Calculated properties

Q: What does r2SCAN+rVV10 give for a 5-layer stack of InSe in AbbA CaaC BccB CaaC AbbA stacking (sites lettered from the bottom, anions in capitals) (remark: not checked against measurements)?
A: The conduction band minimum relative to the vacuum above (at Γ) is -4.571 eV, the share of the conduction band minimum on layer 1 from the bottom is 15 %, the share of the conduction band minimum on layer 2 from the bottom is 23 %, the share of the conduction band minimum on layer 3 from the bottom is 25 %, the share of the conduction band minimum on layer 4 from the bottom is 23 % and the share of the conduction band minimum on layer 5 from the bottom is 15 %.